First-principles data

PBEsol run on Ni₁₂Fe₃Mn (P4/mmm), +1.6% (001) biaxial strain, out-of-plane dimension fixed finished: total magnetic moment per atom = 1.22 μB/atom
r2SCAN run on MnAl (Pm-3m) (remark: not the ground state) finished: total magnetic moment per atom = 0.00 μB/atom
LDA run on Ag₃Fe (Pm3̄m) (remark: not the ground state) finished: total magnetic moment per atom = 0.73 μB/atom
PBE+U run on VAg₃Li₄O₆ (R3) finished: total magnetic moment per atom = 0.00 μB/atom
PBE run on calcite-type MnCO₃, -2% equibiaxial strain in (0001) finished: total magnetic moment per atom = 0.00 μB/atom
PBEsol run on Co₂BaAs₂ (I4/mmm), +3% equibiaxial strain in (001) finished: total magnetic moment per atom = 0.18 μB/atom
PBEsol run on cubic RuSrO₃ finished: total magnetic moment per atom = 0.28 μB/atom; vs observed: RuSrO3 (orthorhombic perovskite, Pnma): saturation moment per atom 0.28 μB
LDA run on Ni₃CdO₄ (Pm3̄m), +0.5% [111] uniaxial strain (remark: doubtful) finished: total magnetic moment per atom = 0.00 μB/atom
PBEsol run on Co₅Y (P6/mmm) finished: total magnetic moment per atom = 1.18 μB/atom; vs observed: saturation moment per atom 1.38 μB
revPBE run on Ni₅Lu (P6/mmm) finished: total magnetic moment per atom = 0.22 μB/atom
PBEsol run on Mn3AuZn2 (Cmmm), +1.6% uniaxial strain along [001] finished: total magnetic moment per atom = 1.60 μB/atom
r2SCAN run on HfTi₂BaO₆ (R32) finished: total magnetic moment per atom = 0.19 μB/atom
LDA run on Ni₂MnCo₃Fe₂ (Pmmm) finished: total magnetic moment per atom = 1.56 μB/atom
PBE+U run on Zn₂Gd₃Si₃ (Cmcm) finished: total magnetic moment per atom = 2.83 μB/atom
PBE run on Co₃Ag₂Ru (P3m1) finished: total magnetic moment per atom = 0.78 μB/atom
SCAN run on VCrO₄-III (remark: not the ground state) finished: total magnetic moment per atom = 0.50 μB/atom
LDA run on Cr₃KO₈ (C2/m), +1% [001] uniaxial strain finished: total magnetic moment per atom = 0.25 μB/atom
r2SCAN run on ordered Na₀.₅Li₀.₅VO₃ (C2/c) finished: total magnetic moment per atom = 0.00 μB/atom
LDA run on NbVC₂ (P6̄m2) finished: total magnetic moment per atom = 0.00 μB/atom
vdW-DF-cx run on NiCo₂ (Cm), +1% [001] uniaxial strain finished: total magnetic moment per atom = 1.30 μB/atom
PBE run on Fe3NiB4 (Pmn21) finished: total magnetic moment per atom = 0.30 μB/atom
PBE run on Fe15Co (Pm-3m) finished: total magnetic moment per atom = 2.18 μB/atom
HSE06 run on Ni₂CdO₄ (Fd3̄m), FM spin arrangement finished: total magnetic moment per atom = 0.29 μB/atom
r²SCAN+rVV10 run on CsFeS2 (Immm) finished: total magnetic moment per atom = 0.00 μB/atom